According to PET-MAD-S 1.6 (machine-learned potential), Ga2AlSb3 [P3m1] (remark: without LO-TO splitting) has a maximum zone-center phonon frequency (no LO-TO splitting) of 322 cm-1.
According to PBEsol, SnSi2 [I4/mmm] (-2.25% biaxial strain in the (110) plane) has a lattice constant a of 3.309 Å, a lattice constant c of 9.940 Å, a mass density of 5.337 g cm⁻³, a mean nearest-neighbor separation of 2.638 Å, a shortest Si–X distance (X in the first shell) of 2.483 Å and a largest Si–ligand distance in the first coordination shell of 2.549 Å.
According to PBE, indium gallium aluminum phosphide (InGaAlP₃) [P3m1, no. 156] (+2% biaxial strain parallel to (101̄0)) has a calculated bandgap of 1.05 eV.
According to PBEsol, strontium hafnium zirconium oxide (Sr₂HfZrO₆) [P4/m, no. 83] has a C13 of 97.65 GPa, a C33 of 375.2 GPa, a C44 of 93.64 GPa, a VRH Poisson's ratio of 0.242, a longitudinal sound velocity vl (polycrystalline) of 6.669 km/s and a S-wave velocity of the polycrystalline material of 3.889 km/s.
At the PBEsol level, tricobalt tetrasulfide [Fd3̄m, no. 227] shows an electronic density of states near the Fermi level (within about 0.4 eV) of 0.625 states/eV per atom.
At the PBEsol level, calcium lead zirconium oxide (CaPbZr₂O₆) [Pmm2, no. 25] shows an E_form of -2.93 eV/atom.
At the PBEsol level, NiAl5 [Immm] (at 1.5 GPa) shows a calculated bandgap of 0.00 eV.
According to PBEsol, FeAu₂CdZn₄ intermetallic [R3̄m, no. 166] has a calculated bandgap of 0.00 eV.